Calculated properties

We ran DFT (PBEsol) on Mg2IrH6 [Fm-3m] and found that its ω_ln is 57.8 meV, its λ_L (clean limit) is 85 nm, its coherence length ξ of the defect-free superconductor is 1 nm, its superconducting gap anisotropy on the Fermi surface is 12 % and its λ⟨ω²⟩ is 19508 meV².
We ran DFT (PBEsol) on La2Th intermetallic [P-3m1, No. 164] and found that its ω_ln is 7.2 meV, its λ_L (clean limit) is 60 nm, its coherence length ξ of the defect-free superconductor is 17 nm, its superconducting gap anisotropy on the Fermi surface is 31 % and its λ⟨ω²⟩ is 103 meV².
When ThSbAs [I4/mmm] is calculated with DFT (PBEsol), the ω_ln is 12.8 meV and the λ⟨ω²⟩ is 50 meV².
When Zr2BeB3 [Pmm2] is calculated with DFT (PBEsol), the ω_ln is 41.2 meV and the λ⟨ω²⟩ is 841 meV².
When BH [Fmmm, No. 69] is calculated with DFT (r2SCAN), the ω_ln is 52.6 meV and the λ⟨ω²⟩ (r2SCAN) is 1709 meV².
When lithium rhodium germanide (LiRh2Ge) [Fm-3m, No. 225] is calculated with DFT (PBEsol), the ω_ln is 19.6 meV and the λ⟨ω²⟩ is 72 meV².
When Ti2SiC [P63/mmc, No. 194] is calculated with DFT (PBEsol), the ω_ln is 30.3 meV and the λ⟨ω²⟩ is 462 meV².
When CaYMg2 intermetallic [Fm-3m, No. 225] is calculated with DFT (PBEsol), the ω_ln is 14.3 meV and the λ⟨ω²⟩ is 101 meV².
When TiBe5 intermetallic [P6/mmm, No. 191] is calculated with DFT (PBEsol), the ω_ln is 35.0 meV, the λ_L (clean limit) is 70 nm, the coherence length ξ of the defect-free superconductor is 2221 nm and the λ⟨ω²⟩ is 736 meV².
When NaAuBi intermetallic [F-43m, No. 216] is calculated with DFT (PBEsol), the ω_ln is 7.8 meV and the λ⟨ω²⟩ is 33 meV².
We ran DFT (r2SCAN) on TiTaRu2 [Fm-3m] and found that its ω_ln is 17.0 meV, its intrinsic London penetration depth calculated with r²SCAN is 53 nm, its ξ_clean (r²SCAN) is 51 nm, its r2SCAN superconducting gap anisotropy on the Fermi surface is 58 % and its λ⟨ω²⟩ (r2SCAN) is 267 meV².
We ran DFT (PBEsol) on NaCl-type ScSe and found that its ω_ln is 12.2 meV, its λ_L (clean limit) is 45 nm, its coherence length ξ of the defect-free superconductor is 59 nm, its superconducting gap anisotropy on the Fermi surface is 66 % and its λ⟨ω²⟩ is 211 meV².